First-principles data

[revPBE] Hf2Au [I4/mmm] (remark: without LO-TO splitting): highest-frequency Γ mode without LO–TO splitting = 165 cm⁻¹